| Formula | Case | Method | Remark | Formation energy of the added H (relative to H2 at 0 K, uncorrected) [eV] |
|---|---|---|---|---|
| ferroelectric Pca2_1 Hf0.5Zr0.5O2(001) film sandwiched between Mo(110) electrodes under short-circuit conditions | 8 cation planes, ordered alloy, strained bcc molybdenum electrodes, atomically sharp interfaces, single domain, cubic-fluorite-referenced polarization pointing from the bottom to the top electrode, one additional H atom between cation planes 4 and 5 from the bottom, areal density one per 79 Å², net charge zero | LDA on r²SCAN+rVV10 geometries | not checked against measurements; includes a change in the film far from the defect | 0.88 |